Simulation summary

Formula, System, measured, Functional, Calculated widest gap near the Fermi level [eV], Calculated gap between filled and empty levels [eV]
corundum-type indium sulfide, "As substitutional on In (As_In), 1 in every 12 substituted", "undoped In2S3 (β, I41/amd): band gap = 2.0 eV", HSE06, 1.460, 1.460
InGaSTe, nanosheet, -, HSE06, 0.915, 0.915